First-principles data

- Si diffusion along the Σ9 (114)[1-10] STGB in bcc W: DFT-PBEsol (remark: the same calculation in r2SCAN missed its lab check; may depend on the cell's width) migration activation energy E_m of interstitial(cy) Si parallel to [22-1] 4.23 eV